When AgIrF6 in R-3 is calculated with DFT (r2SCAN), the net spin moment is 0.00 μ_B/atom.
When In3Sb2 in P-3m1, #164 is calculated with r2SCAN+rVV10, the C_abs/V of a small sphere in water (400–700 nm) is 10 μm²/μm³ and the C_abs/V of a small sphere in water (700–1350 nm) is 3.1 μm²/μm³.
When Y4Ga2O9 in P21/c is calculated with DFT (r2SCAN), the E_f is -3.28 eV atom⁻¹.
When La3Pd4Al4 in Immm is calculated with DFT (r2SCAN), the imaginary part of the interband dielectric function at 3 eV is 12 and the imaginary part of the interband dielectric function at 5 eV is 6.6.